DFT results

Formula; Case; Theory; Remark; Result
amorphous In-Ga oxide (In:Ga = 1:5); "Ga atom (bonded to 4 O; 2.74 Å from the defect) at an O vacancy (charge +2; the missing O was bonded to 2 Ga; nearest metals Ga at 2.7 Å, Ga at 2.7 Å, Ga at 2.9 Å, Ga at 2.9 Å and Ga at 3.4 Å)"; HSE06 on r2SCAN geometries; "such values missed their lab check; a learned potential made the glass; includes a lasting rearrangement of the glass; the sign means little, as η is near 1"; quadrupole interaction constant C_Q of the ⁷¹Ga nucleus -33.2 MHz
amorphous In-Ga-Zn oxide (In:Ga:Zn = 1:3:6); Ga atom (bonded to 4 O at 1.84 to 1.90 Å), defect-free, quenched sample 8; DFT (r2SCAN); "such values missed their lab check; a learned potential made the glass"; "quadrupole interaction constant C_Q of the ⁷¹Ga nucleus 20.4 MHz; electric field gradient asymmetry parameter 0.61"
Ga-Zn-O in the amorphous phase (Ga:Zn at. ratio 1:2); "Ga atom (bonded to 4 O and 1 H; to 4 O without the defect; 1.72 Å from the defect) at interstitial H (charge -1; as H on metal; nearest metals Zn at 1.7 Å, Ga at 1.7 Å, Ga at 2.7 Å, Zn at 2.8 Å and Zn at 3.1 Å)"; LAK on r2SCAN geometries; "such values missed their lab check; a learned potential made the glass; usually not the lowest form at this charge"; quadrupole interaction constant C_Q of the ⁷¹Ga nucleus 9.4 MHz
amorphous InGaZnO4 of low density (5.53 g/cm³); "Ga atom (with a share of the trapped electrons; neighbours O at 1.87, 1.91 and 1.92 Å; nearest metal Zn at 2.49 Å; 1.89 Å from the defect) at an O vacancy holding one H (charge -1; as H on metal; the missing O was bonded to 1 Ga and 2 Zn; nearest metals Zn at 1.2 Å, Zn at 1.8 Å, Ga at 1.9 Å, Zn at 3.3 Å and Ga at 3.8 Å)"; LAK on r2SCAN geometries; "such values missed their lab check; a learned potential made the glass; it may ionize in a larger cell; metals trap two of the electrons, and in HSE06 such forms are almost never as stable as charge +1"; "quadrupole interaction constant C_Q of the ⁷¹Ga nucleus -20.7 MHz; electric field gradient asymmetry parameter 0.21"
Ga-Zn-O in the amorphous phase (Ga:Zn at. ratio 5:1); "Ga atom (bonded to 4 O; 3.48 Å from the defect) at an O vacancy with one H 3.9 Å away (charge +1; as H on metal; the missing O was bonded to 3 Ga; the metals nearest to the vacant site are Ga at 1.8 Å, Ga at 2.1 Å, Ga at 2.4 Å, Ga at 2.9 Å and Ga at 3.2 Å)"; DFT (r2SCAN); "such values missed their lab check; a learned potential made the glass"; "quadrupole interaction constant C_Q of the ⁷¹Ga nucleus 12.5 MHz; electric field gradient asymmetry parameter 0.76"
amorphous Ga-Zn oxide (Ga:Zn = 1:1); "Ga atom (with a share of the trapped electrons; neighbours O at 1.84, 1.97 and 1.98 Å; nearest metal Zn at 2.65 Å; 1.62 Å from the defect) at an O vacancy (charge 0; the missing O was bonded to 1 Ga and 3 Zn; nearest metals Zn at 1.6 Å, Ga at 1.6 Å, Zn at 1.8 Å, Ga at 3.0 Å and Zn at 3.0 Å)"; HSE06 on r2SCAN geometries; "such values missed their lab check; a learned potential made the glass"; "quadrupole interaction constant C_Q of the ⁷¹Ga nucleus -24.7 MHz; electric field gradient asymmetry parameter 0.57"
amorphous Ga2O3; "Ga atom (bonded to 4 O; 3.87 Å from the defect) at an O vacancy holding one H (charge -1; as H on metal; the missing O was bonded to 3 Ga; nearest metals Ga at 1.7 Å, Ga at 1.7 Å, Ga at 2.0 Å, Ga at 3.3 Å and Ga at 3.3 Å)"; DFT (r2SCAN); "such values missed their lab check; a learned potential made the glass; metals trap two of the electrons; the sign means little, as η is near 1"; "quadrupole interaction constant C_Q of the ⁷¹Ga nucleus -20.8 MHz; electric field gradient asymmetry parameter 0.92"
amorphous In-Ga-Zn oxide (In:Ga:Zn = 3:1:1); "Ga atom (bonded to 4 O; 2.61 Å from the defect) at interstitial H (charge -1; as a hydroxyl; nearest metals Zn at 2.4 Å, In at 2.6 Å, Ga at 2.6 Å, In at 2.7 Å and In at 2.9 Å)"; LAK on r2SCAN geometries; "such values missed their lab check; a learned potential made the glass; metals trap two of the electrons, and in HSE06 such forms are almost never as stable as charge +1; includes a lasting rearrangement of the glass"; quadrupole interaction constant C_Q of the ⁷¹Ga nucleus -7.3 MHz
amorphous mixed oxide of indium, gallium and zinc in the atomic proportions 1:4:1; "Ga atom (bonded to 4 O; 3.63 Å from the defect) at interstitial H (charge -1; as H on metal; nearest metals Ga at 1.8 Å, In at 1.9 Å, Ga at 2.2 Å, Ga at 3.2 Å and Ga at 3.3 Å)"; HSE06 on r2SCAN geometries; "such values missed their lab check; a learned potential made the glass; usually not the lowest form at this charge; includes a lasting rearrangement of the glass"; quadrupole interaction constant C_Q of the ⁷¹Ga nucleus 14.6 MHz
amorphous mixed oxide of indium, gallium and zinc in the atomic proportions 5:1:6; "Ga atom (bonded to 4 O; 3.91 Å from the defect) at an O vacancy (charge 0; the missing O was bonded to 2 In and 2 Zn; nearest metals In at 1.8 Å, In at 1.9 Å, Zn at 2.0 Å, Zn at 2.6 Å and Ga at 3.7 Å)"; DFT (r2SCAN); "such values missed their lab check; a learned potential made the glass"; "quadrupole interaction constant C_Q of the ⁷¹Ga nucleus -8.9 MHz; electric field gradient asymmetry parameter 0.62"
amorphous In-Ga-Zn oxide (In:Ga:Zn = 3:2:1); Ga atom (bonded to 4 O at 1.88 to 1.90 Å), defect-free, quenched sample 5; DFT (r2SCAN); "such values missed their lab check; a learned potential made the glass"; "quadrupole interaction constant C_Q of the ⁷¹Ga nucleus 12.5 MHz; electric field gradient asymmetry parameter 0.78"
In-Ga-O in the amorphous phase (In:Ga at. ratio 3:1); "Ga atom (bonded to 6 O; 3.39 Å from the defect) at an O vacancy (charge +2; the missing O was bonded to 4 In; nearest metals In at 2.5 Å, In at 2.6 Å, In at 2.7 Å, In at 2.8 Å and Ga at 2.9 Å)"; LAK on r2SCAN geometries; "such values missed their lab check; a learned potential made the glass"; quadrupole interaction constant C_Q of the ⁷¹Ga nucleus 12.1 MHz